Simulation summary

crystal  symmetry  case  theory  remark  result
ZrSe3  P21/m  F on Se's site, site 2e at 0.74 0.25 0.45  HSE06 hybrid DFT  further charges may be stable  transition level above valence band (+1/0) 1.00 eV; transition level below conduction band (+1/0) 0.04 eV
chalcopyrite CuGaTe2  -  -  r2SCAN+rVV10  -  volume 27 Å³ per atom
wurtzite-stannite Cu2HgSiSe4  -  Si vacancy (VSi), optimal growth conditions for forming the defect  r2SCAN with HSE06 band edges  further charges may be stable  formation energy with Fermi level in mid gap 2.29 eV
Sr2B5O9(OH)·H2O  P1, No. 1  Li-for-Sr substitution (LiSr), lattice site 1a (0.0 0.81 0.48), growth environment most favourable for its incorporation  r2SCAN with HSE06 band edges  further charges may be stable  formation energy with Fermi level in mid gap 0.20 eV
Ba2WO5  Pnma, No. 62  neutral O vacancy (VO), lattice site 4a (0 0 0), μ_O at the O-rich limit  r2SCAN meta-GGA  -  formation energy 5.6 eV
PrAuIn(11-21) slab  P-62m, No. 189  a half layer of AuIn termination above 2 Au and, on the other side, a half layer of AuIn termination above Pr  r2SCAN meta-GGA  -  mean surface energy 1.06 J/m²; mean tensile surface stress averaged over directions 1.0 N/m
CuInHfS4  Imma, No. 74  S vacancy (VS), 8i, frac. coords. 0.25 0.25 0.01, growth conditions minimizing the defect's E_form  r2SCAN with HSE06 band edges  further charges may be stable  formation energy with Fermi level at valence band top (charge +2) -0.49 eV; formation energy with Fermi level at valence band top (charge 0) 1.71 eV
BeCN2  I-4m2  P on N's site, in equilibrium with the phases into which the crystal would decompose  r2SCAN with HSE06 band edges  further charges may be stable  formation energy with Fermi level at valence band top (charge +2) 4.46 eV; formation energy with Fermi level at valence band top (charge +1) 4.74 eV; formation energy with Fermi level at valence band top (charge 0) 6.12 eV; formation energy with Fermi level at valence band top (charge -1) 10.45 eV; formation energy with Fermi level at valence band top (charge -2) 12.91 eV